Within r²SCAN, hexagonal perovskite BaVS$_3$ is found to have a mean ε2 over 800–2500 nm (interband only, no Drude term) of 8.7. Nb2Se2S in P21/m was studied in r²SCAN, where its mean ε2 over 800–2500 nm (interband only, no Drude term) equals 16. SnTaTe2 in P-6m2 was studied in r2SCAN+rVV10, where its mean ε2 over 800–2500 nm (interband only, no Drude term) equals 15. Sc$_2$Cu$_2$Sb in P4/mbm was studied in r²SCAN, where its mean ε2 over 800–2500 nm (interband only, no Drude term) equals 31.